ordered AuPTe₀.₅Se₁.₅ (P1, no. 1) by BEEF-vdW -> ΔEf 0.0 eV per atom
NbPdGe (P63/mmc) by rSCAN -> ΔEf -0.4 eV per atom
ordered Ba₀.₅Sr₀.₅GeO₃ (Fm3̄m, no. 225) by r²SCAN -> ΔEf -2.4 eV per atom
InGeI₂Br (Cm, no. 8) by GGA-PBEsol -> ΔEf -0.6 eV per atom
Cs₂TlTaSe₄ (I4̄2m, no. 121) by rev-vdW-DF2 -> ΔEf -1.0 eV per atom
MgY₂ScN (P4/mmm, no. 123) by r2SCAN+D3(BJ)-ATM -> ΔEf -0.9 eV per atom
TiMoAuAl (Pmmm) by vdW-DF3-opt1 (remark: doubtful: it includes the strain energy of another functional's geometry) -> ΔEf -0.4 eV per atom
TiSe₂I₂ (C2/m, no. 12) by r2SCAN+D3(BJ)-ATM -> ΔEf -0.9 eV per atom
GeSb₂S₂Te₂ (R3m, no. 160) by optB88-vdW -> ΔEf -0.3 eV per atom
Ti₂MoPd₃Ge₃ (Amm2, no. 38) by PET-OMAD-S (machine-learned potential) -> ΔEf -0.6 eV per atom
CsLiTe (P6̄m2, no. 187) by PBEsol+D3(BJ) -> ΔEf -1.1 eV per atom
Rb₂KTcO₄ (I4̄, no. 82) by MACE-MPA-0 (machine-learned potential) -> ΔEf -1.7 eV per atom
ordered Mg₀.₅Cd₀.₂₅Zn₀.₂₅Te (Pmm2, no. 25) by r2SCAN+D3(BJ)-ATM -> ΔEf -0.8 eV per atom
Sr6SnS8 (Fm-3m) by r²SCAN -> ΔEf -2.1 eV per atom
HfVAl6 (P4/mmm) by r2SCAN-L -> ΔEf -0.4 eV per atom
Rb₂LiAlF₆ (P3̄m1, no. 164) by mBEEF -> ΔEf -3.4 eV per atom
BaSr2Zn (P4/mmm) by HSE -> ΔEf -0.1 eV per atom
BaPbO3 (R-3) by r²SCAN -> ΔEf -1.9 eV per atom
AgNiP (P-6m2) by RPA@r2SCAN (remark: doubtful: it includes the strain energy of another functional's geometry) -> ΔEf 0.0 eV per atom
Ti₆Ga₂N (I4/mmm, no. 139) by MACE-MPA-0 (machine-learned potential) (remark: doubtful) -> ΔEf -0.7 eV per atom
TiPdNiGa (F-43m) by HSE (remark: doubtful: it includes the strain energy of another functional's geometry) -> ΔEf -0.6 eV per atom
TiRuIrIn (F-43m) by PET-OMAD-S (machine-learned potential) -> ΔEf -0.5 eV per atom
PbZrO₃ (R3̄c, no. 167) by HSE -> ΔEf -2.6 eV per atom
TaWSiC₃ (P3m1, no. 156) by GGA-PBEsol -> ΔEf 0.2 eV per atom